Crystal; Symmetry; System; Functional; Result
cubic platinum difluoride; #205; -; BEEF-vdW; formation energy -0.7 eV/atom
trigonal ordered SnW0.5Mo0.5S4; #156; -1% uniaxial deformation along [1-100]; MACE-MPA-0+D3(BJ) (machine-learned potential); volume 19 Å³/atom